DFT results

According to rev-vdW-DF2, an ordered monolayer of the amine C18H39N (R-NH2 → RNH2*, R = octadecyl) on bare TiO2(110) in the rutile structure (5.23 molecules per nm², 2 per cell) (remark: this kind of calculation missed its lab check; sensitive to the slab's thickness; not every molecule is bonded to the surface) has a monolayer height, measured from the uncoated surface's highest atom to the molecules' highest atom with H omitted of 22.0 Å.
At the r²SCAN molecular dynamics level, one impact of a neutral 50 eV Ar atom on clean (0001) surface of ruthenium (incident along the normal, on a line that passes 0.77 Å from Ru at the top and 1.30 Å from Ru 2.0 Å below the top, slab at 0 K, depths below the host's highest atom, negative above it) (remark: one trajectory, not a mean) shows a projectile depth d(t = 0.8 fs) of -4.02 Å, a projectile depth d(t = 5 fs) of -3.37 Å, a projectile depth d(t = 9.2 fs) of -2.72 Å, a projectile depth d(t = 13.4 fs) of -2.07 Å, a projectile depth d(t = 17.8 fs) of -1.43 Å and a projectile depth d(t = 22 fs) of -0.97 Å.
According to HSE06 ΔSCF on r²SCAN+rVV10 geometries, an O atom (in C6O6W; bonded to C; 3.3 Å above the adsorbate-free surface's top heavy atom; one of 3 alike) of reacted W(CO)6 (turned into C6H2NO6W (with NH2 from the slab, on Hf)) on aminated m-HfO2(001) with 3.8 bridging NH2/nm² and 3.8 bridging OH/nm² (coverage 0.95 per nm²) (remark: its lab check passed, but had no case like this; the surface is metastable, as it has a lower form; other products may be lower) has an O 1s core-level binding energy (CLBE, from the surface's pre-adsorption vacuum level, aligned to one measured peak) of 537.82 eV and an O 1s binding energy shift relative to the substrate peak of 3.13 eV.
At the DFT (r2SCAN) level, an O atom (bonded to 3 In; to 4 In without the defect; 2.29 Å from the defect) at an O vacancy holding two H (charge 0; as two H on metals; the missing O was bonded to 3 In and 1 Zn; nearest metals In at 2.0 Å, In at 2.1 Å, In at 2.4 Å, Zn at 2.7 Å and In at 3.3 Å) in non-crystalline In-Zn oxide of metal composition In:Zn = 2:1 (remark: not checked against measurements; a learned potential made the glass; with the core hole its sign may differ) shows an initial-state chemical shift of the O 1s binding energy from its mean in the defect-free film of -0.48 eV and an initial-state O 1s core-level binding energy shift relative to the same atom in the defect-free structure of -0.39 eV.
At the DFT (r2SCAN) level, iodine trapped by the nitrogen vacancy in titanium aluminum nitride (TiAlN2) (#141) (I next to 3 Al and 3 Ti and 10 N, including the vacancy's formation, I taken from I2 gas, removed N referred to the pure element) (remark: not checked against measurements; the small cell strains the trapped impurity, raising its energy) shows a solution energy without ZPE correction of 12.85 eV and a zero-point-corrected energy of solution ΔE_sol of 12.89 eV.
At the DFT (r2SCAN) level, the Co-Ti pair (Co on Cu's site and Ti on Cu's site) in Cu (Fm-3m) (108-site supercell, 3.60 Å apart, on lattice sites 3.57 Å apart, sharing 4 host neighbours) (remark: this method missed its lab check on indium's pairs in Cu and Ag; a lower filling of the d orbitals may be missing) shows a binding energy Eb (positive values indicate an attractive interaction) of 0.008 eV.
According to r²SCAN-D4/SMD//B3LYP-D4, the oxidation of the Ge-Ge bond in the GeH(GeH3)(OH)-GeH3 cluster (a model for germanium) by H2O2 in the presence of HCl in aqueous medium (3 further explicit waters, etchant at 1 mol/L, its parts already together, multistep oxidation) (remark: this method missed its lab check; the change with temperature is unreliable; ωB97M-V's barriers for Ge and SiGe are far above those from measured etch rates) has a log10 of the reaction rate per bond in 1/s from the Eyring equation at 80 °C with the preassociated etchant complex at 1 M of -1.3.
According to ωB97X-D3(BJ), the gas-phase TaH2Br3 + AlH3 ligand-exchange product complex before dissociation into TaH3Br2 and AlH2Br (singlet) has a S − S(separated reactants) at 298 K and 1 bar of -146.7 J/(mol K), an internuclear distance R(Ta–Al) of the additional bond between the two reactant fragments of 2.75 Å, a Ta-Al MBO (additional reactant–reactant bond) of 0.49, an internuclear distance R(Ta–H) of the additional bond between the two reactant fragments of 1.88 Å, a Ta-H MBO (additional reactant–reactant bond) of 0.50 and a Hirshfeld fragment charge (first reactant) of -0.06 e.
According to rev-vdW-DF2, the band of the O-H stretch of hydrogen-bonded OH bonded to Si (the higher in wavenumber of 2 such; one mode per cell) at the reacting site after the step O-H* + O-Ru(C5H5)* → (O)2Ru* + CpH (earlier: RuCp2 binds at O-H and loses Cp as CpH) on amorphous SiO2 surface carrying 4.1 × 10¹⁴ OH/cm² (1.5 nm² cell) (remark: such values missed their lab check in r2SCAN+rVV10; one small patch, and a learned potential made the glass; the product may have lower forms) has a harmonic vibrational frequency of 3543 1/cm.
At the r²SCAN+rVV10 level, gallium and yttrium co-doped zinc blende AlN, 12.5 at.% Ga and 12.5 at.% Y on the cation sublattice (stress-free, one quasi-random Al36Ga6Y6N48 cell) (remark: not checked against measurements) shows a lattice parameter a of 4.488 Å.
According to LAK on r²SCAN geometries, an O atom (bonded to 2 In and 1 Ga; 2.65 Å from the defect) at an O vacancy (charge +2; the missing O was bonded to 1 In and 2 Ga; nearest metals Ga at 2.1 Å, In at 2.2 Å, Ga at 2.6 Å, Ga at 2.8 Å and In at 3.6 Å) in non-crystalline In-Ga oxide of metal composition In:Ga = 2:1 (remark: such values missed their lab check; a learned potential made the glass; includes a lasting rearrangement of the glass; the sign means little, as η is near 1) has a NQCC C_Q for ¹⁷O of -4.57 MHz.
According to HSE06 on r²SCAN geometries, a Zn atom (bonded to 5 O at 1.99 to 2.16 Å) in non-crystalline In-Zn oxide of metal composition In:Zn = 1:5 (defect-free, quenched sample 5) (remark: such values missed their lab check; a learned potential made the glass; the sign means little, as η is near 1) has a ⁶⁷Zn quadrupolar coupling constant C_Q of -11.5 MHz.
At the DFT (r2SCAN) level, O diffusion along the coincidence interface of Ir(111) with O-terminated α-quartz SiO2(0001) (matched at 13:4 surface cells, rotated by 13.9°, SiO2 strained by -0.4% and -0.4%) (remark: this method missed its lab check; an idealized interface) shows an excess energy of O on a substitutional site over the most favorable O configuration there of 0.13 eV.
According to DFT (r2SCAN), an O atom (neighbours Zn at 1.94 Å (which has 4 O), Zn at 1.98 Å (4 O), Zn at 2.02 Å (4 O), In at 2.13 Å (4 O); 2.59 Å from the defect) at an O vacancy holding two H (charge 0; as two H on metals; the missing O was bonded to 1 In and 3 Zn; nearest metals Zn at 1.8 Å, In at 1.8 Å, Zn at 2.2 Å, Zn at 2.7 Å and In at 3.2 Å) in amorphous In-Zn oxide (In:Zn = 1:2) (remark: such values missed their lab check; a learned potential made the glass) has a NQCC C_Q for ¹⁷O of -3.22 MHz and an asymmetry ηQ of the quadrupole coupling tensor of 0.42.
According to RPBE on r²SCAN geometries, Nb migration by the interstitial mechanism in TaB2 (P6/mmm) (remark: not checked against measurements) has an Em in the (001) plane of 1.20 eV, an Em (3D), upper bound of 2.46 eV, a highest saddle-point energy along the Nb diffusion path relative to bulk Nb of 11.69 eV, an energy cost of the true interstitial over the most stable form, where it replaces a host atom on its site of 0.08 eV and an interstitial migration energy Em along a path that never takes a substitutional site of 2.37 eV.
According to DFT (r2SCAN), an O atom (bonded to 1 In and 3 Zn at 1.95 to 2.11 Å) in amorphous 2:1:3 indium-gallium-zinc oxide (defect-free, quenched sample 6) (remark: such values missed their lab check; a learned potential made the glass; the sign means little, as η is near 1) has a NQCC C_Q for ¹⁷O of -2.35 MHz and an asymmetry ηQ of the quadrupole coupling tensor of 0.96.
At the hybrid DFT (HSE06) level, Ir on Al's site in alpha-Al2O3 (R-3c) (charge +3, spin 3/2, about C3 symmetry, nucleus: Al with 6 O at 1.78 to 2.15 Å, 2.79 Å from the atom with the most spin) (remark: the isotropic part lacks core polarization) shows a ²⁷Al isotropic hyperfine coupling constant of -1.51 MHz and an axial part b of the aluminum-27 hyperfine interaction (A∥ = A_iso + 2b) of 0.70 MHz.
At the rev-vdW-DF2 level, CH2CO on Rh(100) shows a closest C(ads)–Rh(surf) contact of 2.01 Å, a closest O(ads)–Rh(surf) contact of 2.12 Å, a maximum C–H bond distance in the adsorbate of 1.10 Å, a carbon–carbon bond length in the adsorbate of 1.43 Å and an intra-adsorbate C–O bond length of 1.34 Å.
According to r²SCAN+rVV10//PBE0-D3(BJ), the gas-phase reaction CF2C(OH)CHC(CF3)OH → CF2C(O)CHC(CF3)OH + H (remark: not checked against measurements) has a molar reaction enthalpy at 298 K of 267.2 kJ/mol.
At the DFT (PBEsol) level, a lone palladium adatom on otherwise adsorbate-free β-Si3N4(0001) (remark: the same calculation in r2SCAN+rVV10 missed its lab check on metal adatoms; the surface is metastable, as it has a lower form) shows a ΔE_ads from the free atom (negative = exothermic) of -4.519 eV.
According to rev-vdW-DF2 on r²SCAN+rVV10 geometries, one He atom in amorphous GeSe2 (at one cell's bottleneck, in a ring of 10 Ge and 10 Se atoms, centred 2.5 Å from the nearest atom of the undisturbed glass, closest contact He to Se 2.70 Å) (remark: not checked against measurements; a learned potential made the glass) has a permeation barrier (highest point on the lowest-barrier path through the glass, relative to the free gas) of 0.18 eV and a diffusion energy barrier ΔE_diff (top of the easiest pathway through the glass, with the lowest-energy site as zero) of 0.21 eV.
According to DFT (r2SCAN), an O atom (bonded to 4 Ga at 1.86 to 2.27 Å) in amorphous 1:4:1 indium-gallium-zinc oxide (defect-free, quenched sample 4) (remark: such values missed their lab check; a learned potential made the glass) has a NQCC C_Q for ¹⁷O of -3.48 MHz and an asymmetry ηQ of the quadrupole coupling tensor of 0.13.
According to r²SCAN+rVV10 with PBEsol's Born charges and ε∞, (K, Ta) co-doped Ruddlesden-Popper Sr4Ti3O10 (2 K on Sr sites and 2 Ta on Ti sites per 2 formula units) (lowest arrangement found, stress-free, space group C2, the ideal Ruddlesden-Popper cell's axes a ≤ b, single domain at 0 K and fixed strain) (remark: this method missed its lab check; the Ruddlesden-Popper cell can't hold tilts that may lower it; the cell is polar, so this may be a frozen ferroelectric's response) has a mean zero-frequency dielectric permittivity ε(0) of 83.1, a static relative permittivity along the a axis of 115, a static κ along the b axis of 115 and a static permittivity εc of 19.8.
At the r²SCAN on r²SCAN+rVV10 geometries level, WSe2 (2H polytype, P63/mmc) containing 3.2×10²⁰ F atoms per cm³ on 1% of its Se lattice sites (bulk layered crystal, periodic array of neutral dopants, at the undoped r2SCAN+rVV10 lattice, site symmetry m, no spin-orbit coupling) (remark: not checked against measurements; another form is close in energy, and other methods may prefer it) shows a fraction of the conduction band edge state on fluorine of 0.7 % and an Ec(minority spin) − Ec(majority spin) of -0.008 eV.
According to DFT (r2SCAN), interstitial In near the interface of amorphous HfO2 on amorphous InGaZn4O7 (6.0 Å into the amorphous HfO2 from interface 1, bonded to 6 O at charge +3, bonded to 1 Hf + 3 O at charge +1, Fermi level at the VBM of amorphous InGaZn4O7, against tetragonal In) (remark: one site in one model; not checked against measurements) has an E_f (q = +3) of -5.44 eV and an E_f (q = +1) of 0.15 eV.
At the optB88-vdW//rev-vdW-DF2 level, the reaction NH3* + O* → NH2* + OH* on Mo/Si-terminated tetragonal MoSi2(110) (remark: not checked against measurements) shows a surface reaction energy ΔE, each adsorbate in its own cell of 0.48 eV.
At the rev-vdW-DF2 level, the band of the O-H stretch of weakly hydrogen-bonded OH bonded to two Ir (one mode per cell) at the reacting site after the step Ru(EtCp)2 → C14H17Ru* + H* (Ru(EtCp)2 dissociates at a C-H bond of an ethyl's CH3) on Ir(111), with a quarter layer of O in fcc hollows (2×2) (1.0 nm² cell) (remark: such values missed their lab check in r2SCAN+rVV10; the product may have lower forms) shows a harmonic vibrational frequency of 3491 1/cm.
At the DFT (r2SCAN) level, a vanadium-for-Al substitution in 2H-aluminum nitride (net spin 1 μB at charge +1 and 2 μB at charge 0) (remark: such barriers missed their lab check, and real ones can be far lower) shows an electron capture barrier Eb (classical, CCD, initial charge state q = +1) of 1.65 eV, an electron capture barrier from Marcus theory (initial charge state +1) of 1.53 eV, a classical hole capture barrier at charge 0 from the configuration coordinate diagram of 0.58 eV and a Marcus hole-capture barrier, q = 0 of 0.52 eV.
At the r²SCAN+rVV10 level, initially unpassivated silicon (111), 2×2 adatom model with rest atoms, after adsorbing 11.7 bromine atoms per nm² (1.53 nm² cell) (remark: a rebuilt layer, which a real surface needn't reach; this coverage is unstable against its neighbours, or a lower structure was missed) shows an initial mean Bader charge on lifted surface Si with 3 bonds to added Br of 0.13 e and a mean Bader charge after the modification, lifted surface Si bonded to 3 Br of the added atoms of 1.95 e.
At the r²SCAN on r²SCAN+rVV10 geometries level, a Zn atom (in C2H5Zn; bonded to C, and to 2 O of the surface) of reacted ZnEt2 (split into C2H6OZn (with OH from the slab, on O) and C2H5 (on Ge)) on Ge(100)(2×1) with 0.5 ML OH and 0.5 ML H paired on each dimer, with OH confined to one side of the row (coverage 0.78 per nm²) (remark: other products may be lower) shows a net Bader charge of the zinc atom in the ground state of 0.99 e, a net Bader charge of the core-ionized zinc atom, core-hole charge included of 1.55 e and a core-hole-induced increase in the adsorbate's Bader electron count (overestimates CT) of 0.25.
According to r²SCAN ΔSCF, an O atom (neighbours Zn at 1.91 Å (which has 4 O), Ga at 1.94 Å (5 O), Ga at 1.97 Å (5 O), Zn at 2.25 Å (5 O)) in amorphous In-Ga-Zn oxide (In:Ga:Zn = 2:1:2) (defect-free, quenched sample 6) (remark: not checked against measurements; a learned potential made the glass) has an O 1s core-level binding energy shift relative to the O average in the defect-free film of -0.26 eV.
At the r²SCAN+rVV10 level, Eu-doped monoclinic ZrO2 (P21/c) with Eu on 12.5% of cation sites and charge-compensating vacancies on 3.12% of O sites (stress-free, one quasi-random Zr28Eu4O62 cell) shows an average Z*_Born(Eu) of 4.04 e, an average Z*_Born(Zr) of 5.24 e and an average Z*_Born(O) of -2.63 e.